Simulation summary

According to r2SCAN+rVV10, alumina trihydrate in R3c (without spin polarization) has a theoretical E_g (direct) of 6.39 eV.